Computed values

Crystal, Space group, Case, Theory, Remark, Result
Tl2HgSiSe4, I-42m, (310) surface, r²SCAN+rVV10, perhaps lowered by a distortion, surface energy 0.4 J/m²
orthorhombic Pt₂Ge₃, "Pnma, orthorhombic", temperature: 1200, PET-MAD corrected by r²SCAN, -, thermal expansion anisotropy (α_max − α_min along the cell axes) from 300 K to 1200 K in MD with a DFT-corrected potential 9.0 ppm/K
cubic BaSrHfZrO₆(100) slab, "F-43m, cubic", -, r²SCAN, -, surface energy 1.2 J/m²
monoclinic MgTeO₄, "P2/c, monoclinic", -, HSE, -, computed minimum direct band gap 3.73 eV; computed band gap with SOC 3.62 eV